First-principles data

Task: estimate the r²SCAN result for a Sn(Ge) center in LiNbO3-type ZnGeO₃ (1 in 8).
Answer: lattice parameter along the a axis 5.049 Å, unit-cell edge length c 13.20 Å, doped-site bond distance d_avg, averaged over the 6 nearest neighbours 2.038 Å and lattice volume change on a per-atom basis 2.483 %

Q: What does r²SCAN give for a Be(Mg) center in tetragonal Bi₂CdMgLi₂ (P4̄m2) (1 in 4)?
A: The lattice parameter along the a axis is 4.777 Å, the unit-cell edge length c is 6.726 Å, the doped-site bond distance d_avg, averaged over the 4 nearest neighbours is 2.733 Å and the lattice volume change on a per-atom basis is -3.091 %.

Q: What does r²SCAN give for rhombohedral Pt₂La₃ (R3̄)?
A: The lattice parameter along the a axis is 9.133 Å and the unit-cell edge length c is 17.42 Å.

Task: estimate the r²SCAN result for Cr substituting for Ge in PdNiGe (P4/nmm) (1 in 8).
Answer: lattice parameter along the a axis 3.599 Å, unit-cell edge length c 6.277 Å, doped-site bond distance d_avg, averaged over the 9 nearest neighbours 2.557 Å and lattice volume change on a per-atom basis 0.392 %

Q: What does r²SCAN give for a Ge(As) center (site 1 of 2) in tetragonal AgBa₈As₅ (I4̄) (5% Ge)?
A: The lattice parameter along the a axis is 10.06 Å, the unit-cell edge length c is 10.01 Å, the doped-site bond distance d_avg, averaged over the 8 nearest neighbours is 3.469 Å and the lattice volume change on a per-atom basis is 0.230 %.

Task: estimate the r²SCAN result for rhombohedral Sn₃Ge₃Si₈ (R3m).
Answer: lattice parameter along the a axis 4.054 Å and unit-cell edge length c 69.71 Å

Task: estimate the GGA-PBEsol result for orthorhombic AuPd₅Fe₂ (Pbam).
Answer: lattice parameter along the a axis 5.454 Å, lattice parameter b 10.90 Å and unit-cell edge length c 3.856 Å

Task: estimate the r²SCAN result for a Sn(Sb) center (3-fold site) in monoclinic Mg₂Ra₃Sb₄ (C2/m) (1 in 16).
Answer: lattice parameter along the a axis 18.75 Å, lattice parameter b 4.925 Å, unit-cell edge length c 8.049 Å, doped-site bond distance d_avg, averaged over the 3 nearest neighbours 2.886 Å and lattice volume change on a per-atom basis 0.342 %

Task: estimate the r²SCAN result for tetragonal RuCaBN (P4/nmm).
Answer: lattice parameter along the a axis 3.587 Å, unit-cell edge length c 8.027 Å, crystal density 5.337 g/cm³, average nearest-neighbor distance ⟨d_NN⟩ 1.866 Å and minimum interatomic distance 1.375 Å

Q: What does GGA-PBEsol give for tetragonal PdPt₄MnAs (P4/mmm)?
A: The lattice parameter along the a axis is 3.925 Å and the unit-cell edge length c is 6.991 Å.

Task: estimate the r²SCAN result for hexagonal ZnScGe (P6₃/mmc).
Answer: lattice parameter along the a axis 4.101 Å and unit-cell edge length c 14.58 Å

Task: estimate the r²SCAN result for trigonal Sn₅Ge₅Si₆ (P3m1).
Answer: lattice parameter along the a axis 4.120 Å and unit-cell edge length c 27.51 Å

Task: estimate the GGA-PBEsol result for tetragonal NiSO (P4/nmm).
Answer: lattice parameter along the a axis 3.602 Å, unit-cell edge length c 5.779 Å, crystal density 4.728 g/cm³, average nearest-neighbor distance ⟨d_NN⟩ 2.000 Å and nearest-neighbor distance averaged over S atoms 2.205 Å

Q: What does r²SCAN give for a Ge(Sn) center in SnCdP₂ chalcopyrite (1 in 10)?
A: The lattice parameter along the a axis is 5.913 Å, the unit-cell edge length c is 11.53 Å, the doped-site bond distance d_avg, averaged over the 4 nearest neighbours is 2.355 Å and the lattice volume change on a per-atom basis is -1.234 %.

Q: What does GGA-PBEsol give for vanadium incorporated on the Cr sublattice (4-fold site) in tetragonal Cr₅MgSe₈ (I4̄m2) (1 in 10)?
A: The lattice parameter along the a axis is 7.447 Å, the unit-cell edge length c is 10.53 Å, the doped-site bond distance d_avg, averaged over the 4 nearest neighbours is 2.433 Å and the lattice volume change on a per-atom basis is 0.182 %.

Task: estimate the r²SCAN result for Pt substituting for Ni in NbNi2Zn3 (P4/mmm) (1 in 8).
Answer: lattice parameter along the a axis 2.867 Å, unit-cell edge length c 9.665 Å, doped-site bond distance d_avg, averaged over the 8 nearest neighbours 2.567 Å and lattice volume change on a per-atom basis 1.815 %

Task: estimate the r²SCAN result for La7Pt2Te2 (Imm2).
Answer: lattice parameter along the a axis 4.151 Å, lattice parameter b 16.77 Å and unit-cell edge length c 10.15 Å

Task: estimate the r²SCAN result for a La(Sr) center in trigonal Cu₂AgSrSb₂ (P3̄m1) (1 in 4).
Answer: lattice parameter along the a axis 4.436 Å, unit-cell edge length c 7.694 Å, doped-site bond distance d_avg, averaged over the 6 nearest neighbours 3.269 Å and lattice volume change on a per-atom basis -1.358 %

Task: estimate the r²SCAN result for a Zr(Lu) center in monoclinic MoLuO₄ (C2/c) (1 in 4).
Answer: lattice parameter along the a axis 6.832 Å, lattice parameter b 10.74 Å, unit-cell edge length c 5.026 Å, doped-site bond distance d_avg, averaged over the 8 nearest neighbours 2.232 Å and lattice volume change on a per-atom basis -1.800 %

Q: What does r²SCAN give for tetragonal AgIrTi₄ (P4/mmm)?
A: The lattice parameter along the a axis is 3.021 Å, the unit-cell edge length c is 10.72 Å, the crystal density is 8.342 g/cm³, the average nearest-neighbor distance ⟨d_NN⟩ is 2.752 Å and the average distance between Ag and its 12 nearest neighbours is 2.933 Å.

Task: estimate the r²SCAN result for orthorhombic AgRbO₂ (Cmcm).
Answer: lattice parameter along the a axis 4.568 Å, lattice parameter b 12.45 Å, unit-cell edge length c 5.949 Å, crystal density 4.423 g/cm³, average nearest-neighbor distance ⟨d_NN⟩ 2.203 Å and average distance between Rb and its 6 nearest neighbours 2.906 Å

Q: What does r²SCAN give for tetragonal Ir₂WV (P4/mmm)?
A: The lattice parameter along the a axis is 3.874 Å and the unit-cell edge length c is 3.806 Å.

Q: What does r²SCAN+rVV10 give for rhombohedral Ge₂MnSe₄ (R3̄m)?
A: The lattice parameter along the a axis is 3.711 Å and the unit-cell edge length c is 38.57 Å.

Q: What does r²SCAN give for a Cd(Zn) center (site 1 of 2) in orthorhombic Zn₄MgO₅ (Immm) (1 in 20)?
A: The lattice parameter along the a axis is 3.026 Å, the lattice parameter b is 4.277 Å, the unit-cell edge length c is 15.12 Å, the doped-site bond distance d_avg, averaged over the 6 nearest neighbours is 2.250 Å and the lattice volume change on a per-atom basis is 1.500 %.

Q: What does r²SCAN give for Ba2AlTaO6 (Fm-3m)?
A: The lattice parameter along the a axis is 7.974 Å.

Q: What does r²SCAN give for a Mn(Ru) center in triclinic RuLaBa₂O₆ (P1̄) (1 in 4) (remark: not the ground state)?
A: The lattice parameter along the a axis is 6.008 Å, the lattice parameter b is 6.011 Å, the unit-cell edge length c is 6.029 Å, the doped-site bond distance d_avg, averaged over the 6 nearest neighbours is 1.937 Å and the lattice volume change on a per-atom basis is -1.068 %.

Task: estimate the r²SCAN result for Li substituting for Ti in L12 TiPt3 (Pm-3m) (1 in 8).
Answer: lattice parameter along the a axis 3.911 Å, doped-site bond distance d_avg, averaged over the 12 nearest neighbours 2.782 Å and lattice volume change on a per-atom basis -0.791 %

Task: estimate the r²SCAN result for monoclinic Al₃In₅As₈ (Pm).
Answer: lattice parameter along the a axis 7.278 Å, lattice parameter b 4.200 Å and unit-cell edge length c 13.93 Å

Q: What does GGA-PBEsol give for a Bi(Se) center in rhombohedral InAgSe₂ (R3̄m) (12.5% Bi)?
A: The lattice parameter along the a axis is 3.970 Å, the unit-cell edge length c is 19.70 Å, the doped-site bond distance d_avg, averaged over the 6 nearest neighbours is 2.932 Å and the lattice volume change on a per-atom basis is 3.420 %.

Q: What does r²SCAN give for monoclinic ZnCu₂O₄ (C2/c)?
A: The lattice parameter along the a axis is 7.563 Å, the lattice parameter b is 9.501 Å and the unit-cell edge length c is 5.348 Å.

Task: estimate the GGA-PBEsol result for CuAl2-type In₂Ag (remark: doubtful: the k-mesh, or the interpolation on it, may be too coarse).
Answer: lattice parameter along the a axis 6.771 Å and unit-cell edge length c 5.697 Å
When In2Ag (I4/mcm) is measured, a = 6.869, c = 5.604 Å (tetragonal).

Task: estimate the r²SCAN+D3(BJ) result for rhombohedral TaS₂ (R3̄m).
Answer: lattice parameter along the a axis 3.362 Å, unit-cell edge length c 18.16 Å, crystal density 6.870 g/cm³, average nearest-neighbor distance ⟨d_NN⟩ 2.464 Å and average distance between Ta and its 6 nearest neighbours 2.464 Å
Experimentally, TaS2 (hexagonal) has a density of 6.86 g/cm³ (298 K).